First-principles data

## NaLiH2 (P4/mmm), +1% biaxial strain in the (001) plane
DFT (r2SCAN) results
theoretical band gap: 4.31 eV

## coesite (SiO2)
HSE06@PBE results
theoretical band gap: 7.61 eV
experiment: SiO2 (quartz, P3121): band gap = 9.0 eV (approximate)